Simulation summary

r²SCAN gives a neutral Al vacancy in ScAl2 (space group Cmmm) (72-atom cell) a mean outward shift of the defect site's first shell of neighbours of -0.189 Å and a largest shift of a host atom of 0.190 Å.

r²SCAN gives a neutral vacancy on the nitrogen sublattice (site 4 of 5) in Ga3Al3N5P (space group Cm) (36 atoms per supercell) a mean outward shift of the defect site's first shell of neighbours of -0.003 Å and a largest shift of a host atom of 0.198 Å.

r²SCAN predicts that a neutral vacancy on the tellurium sublattice (site 3 of 4) in MgCd3Se2Te2 (space group P3m1) (48 atoms per supercell) has a mean outward shift of the defect site's first shell of neighbours of -0.413 Å and a largest shift of a host atom of 0.431 Å.

r²SCAN predicts that a neutral vacancy on the palladium sublattice (site 3 of 5) in VCrPd14 (space group P4/mmm) (32 atoms per supercell) has a mean outward shift of the defect site's first shell of neighbours of -0.035 Å and a largest shift of a host atom of 0.052 Å.

r²SCAN gives a neutral vacancy on the calcium sublattice (16-fold site) in Ca3Pt7Cu2 (space group C2/m) (36 atoms per supercell) a mean outward shift of the defect site's first shell of neighbours of -0.049 Å and a largest shift of a host atom of 0.308 Å.

r²SCAN gives a neutral vacancy on the arsenic sublattice (site 3 of 4) in In3Ga3P2As4 (space group P1) (24 atoms per supercell) a mean outward shift of the defect site's first shell of neighbours of -0.197 Å and a largest shift of a host atom of 0.665 Å.

r²SCAN predicts that a neutral vacancy on the zinc sublattice (site 2 of 3) in Mg3Cd2Zn3O8 (space group Cm) (32 atoms per supercell) has a mean outward shift of the defect site's first shell of neighbours of 0.221 Å and a largest shift of a host atom of 0.306 Å.

PBEsol predicts that a neutral Ta-on-Te antisite (next to 3 Cu and 1 Ta) in Cu6TaVTe8 (space group P-4m2) (32-atom cell) has a mean outward shift of the defect site's first shell of neighbours of -0.177 Å and a largest shift of a host atom of 0.226 Å.

r²SCAN gives a neutral vacancy on the nitrogen sublattice (site 2 of 2) in TaWN (space group P31m) (27 atoms per supercell) a mean outward shift of the defect site's first shell of neighbours of -0.043 Å and a largest shift of a host atom of 0.060 Å.

r²SCAN+D3(BJ) predicts that a neutral S vacancy (site 3 of 3) in Ta4MoS3Se7 (space group R3m) (45-atom cell) has a mean outward shift of the defect site's first shell of neighbours of 0.279 Å and a largest shift of a host atom of 0.658 Å.

r²SCAN gives a neutral vacancy on the palladium sublattice in RhPt3Pd3 (space group R-3) (28 atoms per supercell) a mean outward shift of the defect site's first shell of neighbours of -0.053 Å and a largest shift of a host atom of 0.114 Å.

PBEsol predicts that a neutral vacancy on the nickel sublattice in MnRh4NiGa2 (space group P4/mmm) (32 atoms per supercell) has a mean outward shift of the defect site's first shell of neighbours of 0.014 Å and a largest shift of a host atom of 0.034 Å.

r²SCAN predicts that a neutral vacancy on the aluminum sublattice (next to 10 Mg) in BaMg9Al3 (space group P-1) (26 atoms per supercell) has a mean outward shift of the defect site's first shell of neighbours of -0.010 Å and a largest shift of a host atom of 0.101 Å.

PBEsol gives a neutral vacancy on the iron sublattice (site 1 of 6) in Fe14CoGe (space group Cmmm) (32 atoms per supercell) a mean outward shift of the defect site's first shell of neighbours of -0.076 Å and a largest shift of a host atom of 0.089 Å.

r²SCAN predicts that a neutral silicon-on-germanium antisite defect in Sc3Ni4Ge2Si2 (space group Immm) (33 atoms per supercell) has a mean outward shift of the defect site's first shell of neighbours of -0.023 Å and a largest shift of a host atom of 0.068 Å.

r²SCAN predicts that a neutral vacancy on the copper sublattice in MnAu5Cu2 (space group Pbam) (32 atoms per supercell) has a mean outward shift of the defect site's first shell of neighbours of -0.013 Å and a largest shift of a host atom of 0.047 Å.